Calculated properties

La2WO4(TeO3)2 [C2/c] / r²SCAN / C46 7.4 GPa
Nb2Se [P4/nmm] / r²SCAN+rVV10 / principal EFG component V_zz at the Se site 3.83 ×10²¹ V/m² / asymmetry parameter η of the Se EFG tensor 0.00
La4Co2Cd3 [P2/m] / r²SCAN / ⟨q_Bader⟩(La) 1.17 e / ⟨q_Bader⟩(Co) -0.98 e / ⟨q_Bader⟩(Cd) -0.90 e
Cs2TlAcCl6 [P2_1/c] / r²SCAN+rVV10 / energy above the convex hull 64 meV per atom / cohesive energy 3.88 eV/atom / mass density 4.02 g cm⁻³ / DFT+SOC formation energy -2.303 eV/atom
Y2Co14B [P4_2/mnm] / r²SCAN / shortest Co–B bond length 2.01 Å / closest Co–Co contact distance 2.30 Å / shortest Y–B bond length 2.77 Å / shortest Y–Co bond length 2.92 Å
Ti2VO3(PO4) [P1] / r²SCAN+U / effective mass m_n* for electrons 12° away from the a axis 4.1 mₑ / electron effective mass at 5° from the b axis 6.8 mₑ / effective mass of electrons at an angle of 9° to the normal of the ab plane 24 mₑ
NiPd3Cu6 [P2_1/m] / r²SCAN / shortest Ni–Cu bond length 2.41 Å / closest Cu–Cu contact distance 2.46 Å / shortest Pd–Cu bond length 2.53 Å
CrH2P3O10 [P2_1/c] / r²SCAN+U / effective mass of electrons at an angle of 8° to the normal of the (100) plane 28 mₑ / m_e* along b 40 mₑ / electron effective mass at 8° from the c axis 46 mₑ